First-principles data

A surface Ir atom (bonded to 9 Ir, and to C of the adsorbate; 0.1 Å above the adsorbate-free surface's top heavy atom) beside reacted ZnMe2 (split into CH3Zn (on Ir) and CH3 (on Ir)) on adsorbate-free Ir (111) facet (θ = 0.98 nm⁻²) was studied in PBEsol ΔSCF on r²SCAN+rVV10 geometries (remark: its lab check passed, but had no case like this; other products may be lower), where its Ir 4f7/2 core-electron binding energy (CEBE) from EF on a scale anchored to one measured line equals 60.48 eV and its Ir 4f7/2 binding energy shift relative to the substrate peak equals -0.32 eV.